Calculated properties

SrIr2Ge2 (I4/mmm) by r²SCAN → stiffness coefficient c11 241 GPa, stiffness coefficient c12 82.7 GPa, stiffness coefficient c13 58.4 GPa, stiffness coefficient c33 122 GPa, stiffness coefficient c44 70.4 GPa, stiffness coefficient c66 99.9 GPa